With r²SCAN, we obtain for HoNiAl (P-62m, #189) a mean net atomic charge of Ho from Bader analysis of 1.42 e, a mean net atomic charge of Ni from Bader analysis of -2.01 e and a mean net atomic charge of Al from Bader analysis of 0.59 e.
Calculations on La<sub>2</sub>PbSe (I4<sub>1</sub>/amd, #141) with r2SCAN+rVV10 yield a mean net atomic charge of La from Bader analysis of 1.55 e, a mean net atomic charge of Pb from Bader analysis of -1.69 e and a mean net atomic charge of Se from Bader analysis of -1.42 e.
With r²SCAN, we obtain for Sc2NiIr3Si4 (P-4m2) a mean net atomic charge of Sc from Bader analysis of 1.68 e, a mean net atomic charge of Ni from Bader analysis of -0.28 e, a mean net atomic charge of Ir from Bader analysis of -2.56 e and a mean net atomic charge of Si from Bader analysis of 1.15 e.
With r2SCAN+U, we obtain for CsCeF<sub>4</sub> (Pnma, #62) a mean net atomic charge of Cs from Bader analysis of 0.91 e, a mean net atomic charge of Ce from Bader analysis of 2.36 e and a mean net atomic charge of F from Bader analysis of -0.82 e.